Computed values

MgY2SnN4 (magnesium yttrium tin nitride) in I-42m, tetragonal by DFT-PBEsol => average volume per atom 16 A^3/atom
Ta-Pt-Al compound Ta2PtAl3 in R-3m, rhombohedral by PET-MAD-S 1.6 (machine-learned potential) => modulus of rigidity (Hill average) 112.9 GPa, Hill-averaged Young's modulus 280.2 GPa, stiffness matrix element C11 321.9 GPa, stiffness matrix element C12 96.88 GPa, stiffness matrix element C13 102.6 GPa, stiffness matrix element C33 380.8 GPa
Ta-Mo compound TaMo5 in Cmmm, orthorhombic by WC => density of states within about 0.2 eV of the Fermi energy 0.511 states/eV per atom
ZrW2S5Se in Cm, monoclinic, ε_biax = +2.25% in the (001) plane by r2SCAN+rVV10 => mean in-plane stress σ_∥ (positive = tensile) 2.435 GPa
InGaPAs in Pmc21 by PET-OMat-S (machine-learned potential) => average volume per atom 25 A^3/atom
Ba2CdWO6 (barium cadmium tungsten oxide) in I4/m, tetragonal, at p = 2 GPa by N12-SX => average volume per atom 15 A^3/atom
TiSn3S3Se5 in P3m1, trigonal, +1.6% [1-100] uniaxial strain by DFT (LDA) (remark: doubtful: the cells may differ in a second way, such as a distortion that only some of them made, so their differences needn't come from the stated change) => calculated E_g 0.2 eV
scheelite LuNbO4 in I41/a by r2SCANh => calculated smallest direct gap 5.316 eV
V3Ru in Immm by DFT-HSE06 (remark: without LO-TO splitting) => ω_max(Γ) 341 cm^-1
ZnSnF6 in R-3, -3% biaxial strain in the (0001) plane by DFT-r2SCAN => static dielectric constant 6
CrSnO2 in P63/mmc by r2SCAN+rVV10 => magnetic moment 0.7 μB per atom
hcp copper by DFT-PBEsol (remark: doubtful: two programs disagree under PBEsol) => bulk elastic modulus 164 GPa; vs experiment: Cu (fcc, Fm-3m): bulk modulus = 137 GPa
Mg-Y-Ag compound MgY2Ag in Fm-3m, cubic by DFT-HSE06 => enthalpy of formation -0.2 eV per atom
Ti2HgIBr3 in Cm by DFT-r2SCAN => average volume per atom 30 A^3/atom
Ba4Pt2ZnCuSb4 in Imm2, orthorhombic, -2% [001] uniaxial strain by DFT-r2SCAN => average volume per atom 30 A^3/atom
Ta3Mg in P4/mmm by DFT (LDA) => bulk elastic modulus 136 GPa
calcium cyanamide (CaCN2) in R-3m, rhombohedral by MS2 => calculated smallest direct gap 4.551 eV
Ca2TaO3 in C2/m by DFT-PBEsol => mass density 7.128 g/cm3, mean NN distance 2.282 Å, a-axis lattice constant 5.473 Å, unit-cell parameter b 3.173 Å, c 8.294 Å, lattice angle β of the conventional cell 90.09 degrees
V2MoRh in Fm-3m by PET-OMat-S (machine-learned potential) => enthalpy of formation -0.2 eV per atom
Zn2ScNO2 in Cmc21, orthorhombic by DFT-r2SCAN => CBM effective mass 0.52 m_e
ordered In0.75Ga0.25P0.75As0.25 in Pm, monoclinic by r2SCAN50 => calculated smallest direct gap 3.428 eV
CaPtSi2 (calcium platinum silicide) in P63/mmc, hexagonal by DFT-PBEsol => lowest zone-center optical phonon frequency (negative if imaginary) 55.43 cm^-1, phonon-limited basal-plane resistivity at 300 K 69.53 μΩ cm, phonon contribution to the c-axis resistivity at 300 K 51.27 μΩ cm, electron-phonon interaction constant lambda 1.115, electron mean free path at 300 K 4.708 nm
NiGa2Se4 in P-42m by SCAN+rVV10 => density of states within about 0.2 eV of the Fermi energy 0.183 states/eV per atom, spin polarisation near the Fermi level -86.15 %, maximum local spin moment 1.283 μB
AgPS in Pnma by SCAN+rVV10 (remark: doubtful: it includes the strain energy of another functional's geometry) => enthalpy of formation -0.2 eV per atom